Computed values

Formula	Symmetry	Case	Functional	Remark	Result
Hg₂ZnS₂Se	P3m1, No. 156	(112̄0) surface, 6.2 Å thin film	DFT-PBE	-	ionisation energy 5.7 eV
yellow-phase rubidium triiodoplumbate	-	(010) surface, 4.7 Å thin film	DFT-PBEsol	-	ionisation energy 6.0 eV
skippenite (Bi₂Se₂Te)	-	isolated sheet, 1L	MACE-MPA-0+D3(BJ) (machine-learned potential)	-	ΔHf -0.3 eV atom⁻¹
BaSnZr₂O₆	Pmm2, No. 25	bismuth-for-tin substitution (Bi_Sn), site fraction 1/4	AM05	-	total magnetic moment per cell 1 μB; largest atomic spin magnetic moment 0.433 μB
Ga2AlAs2Sb	P1	neutral Ga vacancy (site 3 of 4), 24-atom cell, from the pure elements	DFT-PBE	doubtful	energy of formation 2.7 eV
SrAlSnH	P3m1	Si substituting for Sn, 1 in 9	DFT-r2SCAN	-	calculated largest spacing between adjacent energy levels near the Fermi level 0.857 eV; calculated HOMO-LUMO gap 0.857 eV
chalcopyrite CGSe	-	(110) surface, 8.0 Å thin film	HSE06+D3(BJ)	-	ionisation energy 5.9 eV
chalcopyrite zinc tin diarsenide	-	(110) surface, 8.3 Å thin film	SCAN	-	E_vac − E_CBM 4.5 eV